First-principles data

Task: estimate the r²SCAN with HSE06 band edges result for the Sb_Sn defect in Tb3CuSnS7 (P63) (at the chemical potential limit most favorable to the defect).
Answer: formation energy with Fermi level in mid gap 1.02 eV